OH-terminated amorphous Al2O3 (7.2 OH nm⁻²), surface Al atom (bonded to 5 O, and to Cl of the adsorbate; 2.0 Å below the adsorbate-free surface's top heavy atom) beside the adsorbed product of the step O-H* + HfCl4 → O-HfCl3* + HCl, 0.90 nm⁻² coverage by r2SCAN ΔSCF on r2SCAN+rVV10 geometries (remark: its lab check passed, but had no case like this; one small patch, and a learned potential made the glass; the surface is metastable, as it has a lower form; the product may have lower forms) -> core-level Al 2p3/2 binding-energy shift (relative to the substrate's own line) 0.49 eV, initial-state part of the Al 2p3/2 shift (relative to the substrate's own line) 0.57 eV, final-state (screening) part of the Al 2p3/2 shift (relative to the substrate's own line) -0.08 eV